Compound	Space group	System	Method	Remark	Result
rhombohedral SrB2HfO6	R-3c	-	DFT-r2SCAN	doubtful	harmonic average of the effective mass of holes over crystal directions 2.341 mₑ
tetragonal CoIrPt8	P4/m	-	DFT-PBEsol	-	mixing energy relative to CoPt4 and IrPt4 in the I4/m structure -4.787 meV per atom; ν_H 0.335; polycrystalline longitudinal elastic wave velocity v_l 4.572 km s⁻¹; speed of sound (shear waves, polycrystal) 2.276 km s⁻¹; θ_D from elastic constants 311.4 K
trigonal Al2P	P-3m1	-	PET-OMat-S (machine-learned potential)	without LO-TO splitting	highest-frequency Γ mode without LO–TO splitting 325 cm⁻¹
Cd5Sn3Se8	R-3m	-3% biaxial strain in the (0001) plane	PET-OMat-S (machine-learned potential)	-	softest optical mode frequency at q = 0 (negative if unstable) 16.41 cm⁻¹